Calculations on FeNi₂ [P6̄m2] with WC yield a density of states within about 0.4 eV of the Fermi level of 1.167 states/eV per atom, a spin polarisation near the Fermi level of -48.87 % and a largest spin moment on one atom of 2.478 μB.
Calculations on a 2D sheet of zirconium disulfide (ZrS₂) (bilayer, parallel stacking, S above subsurface S) with hybrid DFT (HSE06) yield an ionization energy of 7.02 eV.
Calculations on MnPtTe₂ [Pmma] with DFT-PBE (remark: doubtful: it includes the strain energy of another functional's geometry) yield a formation energy of -0.09 eV per atom.
Calculations on a 2D sheet of gallium selenide (GaSe) (2L, θ = 180°, Se atop Se) with LAK yield an ionization energy of 5.89 eV.
Calculations on Zr₂CSe MAX phase with DFT (LDA) yield a volume of 15.6 Å³ per atom.
Calculations on ZrSnS₂TeSe [P3m1] (1/1 SL) with DFT (LDA) yield a density of states within about 0.4 eV of the Fermi level of 0.278 states/eV per atom.
Calculations on In₂GaAlSb₂As₂ [P1] (2/2 SL) with DFT-PBE yield a density of 5.026 g/cm³, a mean distance to the nearest neighbour of 2.603 Å, a lattice constant a of 7.200 Å, a lattice constant b of 7.540 Å, a lattice constant c of 8.760 Å and a mean distance from As to its 4 nearest neighbours of 2.605 Å.
Calculations on Ru2GeSi [P21] with MACE-MPA-0 (machine-learned potential) yield a volume of 13.9 Å³ per atom.
With MACE-MPA-0+D3(BJ) (machine-learned potential), we obtain for Li₂SrTaNbO₇ [P4/mmm] (2/2 SL) a formation energy of -2.91 eV per atom.
Calculations on a 2D sheet of InGaSe₂ (2L, θ = 180°, Se atop Se) with PBEsol+D3(BJ) (remark: doubtful) yield an electron affinity of 4.23 eV.
Calculations on CdZn₃SeSTe₂ [P3m1] (2/2 SL) with DFT (LDA) yield a density of 5.651 g/cm³, a mean distance to the nearest neighbour of 2.467 Å, a lattice constant a of 4.090 Å, a lattice constant c of 27.37 Å, a mean distance from Se to its 4 nearest neighbours of 2.474 Å and a mean distance from S to its 4 nearest neighbours of 2.420 Å.
Calculations on CoNi2Cu3 [P3m1] with EAM (force field) yield a volume of 11.4 Å³ per atom.
With DFT-PBEsol, we obtain for HfZrCoP [P1̄] (2/2 SL) (remark: doubtful: it includes the strain energy of another functional's geometry) a formation energy of -1.01 eV per atom.
With DFT (r2SCAN), we obtain for CrSiMo₂N₄ [P6̄m2] (1/1 SL) a volume of 9.0 Å³ per atom.
With PBE+D3(BJ), we obtain for a 2D sheet of MnBi₂Te₄ (bilayer, parallel stacking, Te over Bi) a lattice constant a of 4.261 Å, a mean distance to the nearest neighbour of 2.968 Å, a height between the outermost atoms of 24.68 Å and a spacing of the two layers' centres of 13.83 Å.
Calculations on gamma titanium aluminide (1/1 SL) with DFT-PBE yield a density of states within about 0.4 eV of the Fermi level of 0.871 states/eV per atom, a Drude plasma energy (mean over directions) of 4.909 eV, a Drude plasma energy (in the basal plane) of 5.079 eV, a Drude plasma energy (along c) of 4.552 eV, a resistivity times mean free path, ρλ (mean over directions) of 8.727 10⁻¹⁶ Ω m² and a resistivity times mean free path, ρλ (in the basal plane) of 8.125 10⁻¹⁶ Ω m².
Calculations on Sc₂Ag₄MgAl [P4/mmm] (1/1 SL) with PET-OMAD-S (machine-learned potential) yield a volume of 17.8 Å³ per atom.
Calculations on a 2D sheet of BiSbTe₃ (bilayer, 180° twist, Te on top of Sb) with DFT (LDA) yield an electron affinity of 4.64 eV.
Calculations on TiVO₄ [Cmmm] (1/1 SL) with DFT (LDA) yield a calculated band gap of 0.00 eV.
With hybrid DFT (HSE06), we obtain for a sheet of Bi2Te3 (two layers, turned 180°, Te over Bi) a calculated band gap of 0.97 eV.
With revPBE, we obtain for AlGaNP [Pm] (1/1 SL) (remark: doubtful: it includes the strain energy of another functional's geometry) a formation energy of -0.34 eV per atom.
With PBE+D4, we obtain for a 2D sheet of indium monoselenide (InSe) an electron affinity of 4.36 eV.
Calculations on HfTiH4 [P4/nmm] (2 + 2 superlattice) with MACE-MPA-0 (machine-learned potential) (remark: doubtful: it relaxed to a cell whose proportions differ from the given one's by over 8%) yield a bulk modulus of 168 GPa.
With EAM (force field), we obtain for Pd₂Fe₂CoPtNi₂ [Pmmm] (2/2 SL) a volume of 12.6 Å³ per atom.